DFT results

* CrThOsO$_6$ [P312]: r²SCAN+U total magnetic moment per atom 0.00 μ_B/atom
* NaLaTc$_2$O$_6$ [Pmc2$_1$]: r²SCAN+rVV10 total magnetic moment per atom 0.00 μ_B/atom
* GaZrS2 [P63/mmc]: r2SCAN total magnetic moment per atom 0.00 μ_B/atom
* Cs$_2$Se$_3$ [Cmc2$_1$]: r2SCAN total magnetic moment per atom 0.00 μ_B/atom
* Th$_3$NiIr$_2$Ga$_3$ [P$\bar{6}$2m]: r2SCAN total magnetic moment per atom 0.00 μ_B/atom
* ScHf$_3$N$_5$ [Cm]: r²SCAN+rVV10 total magnetic moment per atom 0.00 μ_B/atom
* Fe2SeI4 [C2]: r2SCAN total magnetic moment per atom 0.00 μ_B/atom
* CoCu$_2$Be$_2$ [I4/mmm]: PBE total magnetic moment per atom 0.00 μ_B/atom
* TiVGaN [P$\bar{3}$m1]: r2SCAN total magnetic moment per atom 0.00 μ_B/atom
* NaAuF$_6$ [Fm$\bar{3}$m]: r2SCAN total magnetic moment per atom 0.00 μ_B/atom
* RbLuCdF$_6$ [P$\bar{3}$]: PBEsol total magnetic moment per atom 0.00 μ_B/atom
* Cs$_3$LiPb$_4$ [Cmcm]: PBE total magnetic moment per atom 0.00 μ_B/atom
* La$_2$O$_3$Te [Cmm2]: r²SCAN+rVV10 total magnetic moment per atom 0.00 μ_B/atom
* beta-tellurium monoiodide: r²SCAN+D4 total magnetic moment per atom 0.00 μ_B/atom
* Sr$_2$MnTcO$_6$ [Fm$\bar{3}$m]: r2SCAN total magnetic moment per atom 0.01 μ_B/atom
* Zn2MnO3 [Cmc21]: r2SCAN total magnetic moment per atom 0.00 μ_B/atom
* ThOF2 [Pnma]: r²SCANh total magnetic moment per atom 0.00 μ_B/atom
* Na$_2$LiMoF$_6$ [P2$_1$/c]: r²SCAN+U (remark: the magnetic order is undecided) total magnetic moment per atom 0.30 μ_B/atom
* Al$_4$AsP$_3$ [I$\bar{4}$2m]: HSEsol total magnetic moment per atom 0.00 μ_B/atom
* KAgBi$_2$Se$_4$ [R$\bar{3}$m]: r2SCAN total magnetic moment per atom 0.00 μ_B/atom
* ZrAu$_3$ [Pmmn]: r2SCAN total magnetic moment per atom 0.00 μ_B/atom
* Fe4NdLa3O12 [Pm, monoclinic]: r²SCAN+U (remark: 4f moments left out) total magnetic moment per atom 0.00 μ_B/atom
* UMn2P2 [Pnma]: PBE total magnetic moment per atom 0.00 μ_B/atom
* AcIr$_2$BeB [Fdd2]: PBE total magnetic moment per atom 0.00 μ_B/atom